Task: estimate the LDA on r²SCAN+rVV10 geometries result for a free-standing ZrO2 slab (parent phase: tetragonal P42/nmc, orientation: (101), cation layers: 6) (Ga in the cation layer nearest the surface, 2 Ga-for-Zr substitution and 1 missing O per 45 Å² cell, nothing adsorbed, axes of the 3.6 × 3.6 × 5.2 Å cell) (remark: the same calculation in r2SCAN+rVV10 missed its lab check; the doped film is only metastable with the dopants in the middle).
Answer: E_seg(Ga) vs. slab center, negative means segregation is favored -0.466 eV per Ga